Simulation summary

At the HSE06 ΔSCF on r2SCAN+rVV10 geometries level, a surface O atom (bonded to Si, and to Al of the adsorbate; accepting an H bond from O; 0.2 Å below the adsorbate-free surface's top heavy atom) beside the adsorbed product of the step O-AlMe2* + O3 → O-AlMe(CH2-OOOH)* (earlier: AlMe3 monomer binds at O-H and loses Me as CH4) on α-cristobalite SiO2(101) with 4.9 single silanols per nm² (coverage 0.61 per nm²) (remark: its lab check passed, but had no case like this; the product may have lower forms) shows a core-level O 1s binding energy (from the vacuum level of the adsorbate-free surface, calibrated to one measured line) of 537.00 eV and a core-level O 1s binding-energy shift (relative to the substrate's own line) of -0.95 eV.